DFT results

According to HISS, an O vacancy near the interface of amorphous Al$_2$O$_3$ on monolayer WSe$_2$ (2.1 Å into the amorphous Al2O3 from interface 1, at a site bonded to 3 Al) (remark: one site in one model; shallow levels aren't counted; a lower structure may be missing) has a stable charge across the gap of monolayer WSe2 of 2 e.